With r²SCAN+rVV10, we obtain for C18H12N2O6 in P-1, #2 a mean Bader charge (C) of 0.14 e, a mean Bader charge (H) of 0.11 e, a mean Bader charge (O) of -0.74 e and a mean Bader charge (N) of 0.33 e.
With r2SCAN, we obtain for Sc2Co3Si in P63/mmc, #194 a mean Bader charge (Sc) of 1.49 e, a mean Bader charge (Co) of -0.70 e and a mean Bader charge (Si) of -0.87 e.
Calculations on Ca3La2Mg4 in P-3m1, #164 with r2SCAN yield a mean Bader charge (Ca) of 1.17 e, a mean Bader charge (La) of 0.42 e and a mean Bader charge (Mg) of -1.09 e.
With r2SCAN, we obtain for BaMg2Zn2 in I4/mmm, #139 a mean Bader charge (Ba) of 1.17 e, a mean Bader charge (Mg) of 1.12 e and a mean Bader charge (Zn) of -1.70 e.
Calculations on Mo5Ge3C in P63/mcm with r2SCAN yield a mean Bader charge (Mo) of 0.62 e, a mean Bader charge (Ge) of -0.59 e and a mean Bader charge (C) of -1.35 e.
Calculations on Bi6MgO4(AsO4)4 in P-1, #2 with r2SCAN yield a mean Bader charge (Bi) of 2.03 e, a mean Bader charge (Mg) of 1.79 e, a mean Bader charge (As) of 2.80 e and a mean Bader charge (O) of -1.26 e.
Calculations on Cu5Au6Zn in Immm, #71 with r2SCAN yield a mean Bader charge (Cu) of 0.36 e, a mean Bader charge (Au) of -0.41 e and a mean Bader charge (Zn) of 0.65 e.
With r2SCAN, we obtain for rhombohedral Th2Co7 a mean Bader charge (Th) of 1.38 e and a mean Bader charge (Co) of -0.39 e.
With r²SCAN+rVV10, we obtain for Ba2MnZrSe5 in Cmc21 a mean Bader charge (Ba) of 1.45 e, a mean Bader charge (Mn) of 1.07 e, a mean Bader charge (Zr) of 2.06 e and a mean Bader charge (Se) of -1.20 e.
With r²SCAN+rVV10, we obtain for C6HF3N4 in P212121, #19 a mean Bader charge (C) of 1.07 e, a mean Bader charge (H) of 0.56 e, a mean Bader charge (N) of -1.24 e and a mean Bader charge (F) of -0.67 e.
With r2SCAN, we obtain for Sr2AgPtO6 in P21/c, #14 a mean Bader charge (Ag) of 1.08 e, a mean Bader charge (Sr) of 1.64 e, a mean Bader charge (Pt) of 1.86 e and a mean Bader charge (O) of -1.04 e.
With r2SCAN, we obtain for ZrSiSb in P4/nmm, #129 a mean Bader charge (Zr) of 1.45 e, a mean Bader charge (Si) of -0.67 e and a mean Bader charge (Sb) of -0.78 e.